Calculated properties

[r2SCAN] W2SiGe [C2/m]: average W-site bond length (12 nearest neighbors) = 2.813 Å